At the r²SCAN level, CsUPuO₆ in Imma shows an enthalpy of formation of -3.03 eV per atom.
At the r2SCAN+rVV10 level, CrTa₄Se₄ in Pbam shows an enthalpy of formation of -0.67 eV per atom.
At the r²SCAN level, Sc12NiIn3 in P4/mmm shows an enthalpy of formation of -0.27 eV per atom.
At the r2SCAN+U level, LaFe4Cm3O12 in Pm shows an enthalpy of formation of -2.75 eV per atom.
At the r²SCAN level, GeTe₂O₆ in C2/c shows an enthalpy of formation of -1.22 eV per atom.
At the r2SCAN+rVV10 level, Na₂BaH₄ in Cmcm shows an enthalpy of formation of -0.39 eV per atom.
At the r²SCAN level, ZnIn₂SnP₄ in I4̄2m shows an enthalpy of formation of -0.32 eV per atom.
According to r²SCAN, Mn₃CAs in Cmcm has an enthalpy of formation of -0.19 eV per atom.
At the r²SCAN level, ScNi₄Sn in F4̄3m shows an enthalpy of formation of -0.38 eV per atom.
At the r²SCAN level, NiRuSi₂ in P2₁ shows an enthalpy of formation of -0.59 eV per atom.
According to r²SCAN, MnNi₃ in Pmmm has an enthalpy of formation of -0.11 eV per atom.
According to r²SCAN, ordered Hf₀.₁₂₅Zr₀.₈₇₅ in Immm has an enthalpy of formation of 0.03 eV per atom.
According to r²SCAN, SrCaAu2P2 in P-3m1 has an enthalpy of formation of -1.03 eV per atom.
According to r2SCAN+rVV10, C₁₂H₁₆Te₂ in P2₁ has an enthalpy of formation of 0.10 eV per atom.
At the r²SCAN level, La₃RhGe₂ in Pnma shows an enthalpy of formation of -0.96 eV per atom.
At the r²SCAN level, FrReO₄ in I4₁/a shows an enthalpy of formation of -2.02 eV per atom.